{"compound": "Au₂CaSi₂", "space_group": "I4/mmm, no. 139", "system": "at 6 GPa", "method": "DFT-LDA", "density of states within about 0.2 eV of the Fermi energy [states/eV per atom]": 0.258}
{"compound": "Ti2NbVN4", "space_group": "C2/m", "method": "DFT (PBEsol)", "density of states within about 0.2 eV of the Fermi energy [states/eV per atom]": 0.474}
{"compound": "Ge4Sn", "space_group": "C2/m", "method": "DFT (PBE)", "remark": "doubtful", "density of states within about 0.2 eV of the Fermi energy [states/eV per atom]": 0.025}
{"compound": "TaLaCo₂N₄", "space_group": "I-4m2, no. 119", "system": "at 6 GPa", "method": "TPSS", "density of states within about 0.2 eV of the Fermi energy [states/eV per atom]": 0.615, "spin polarization ratio near the Fermi energy [%]": -32.43, "largest atomic spin magnetic moment [Bohr magnetons]": 1.802}